Calculated properties

[AM05] alpha-zirconium, +2% [11-20] uniaxial strain, lateral dimensions fixed: electronic density of states near the Fermi level (within about 0.2 eV) = 1.056 states/eV per atom, ⟨vF⟩ = 3.179 10⁵ m/s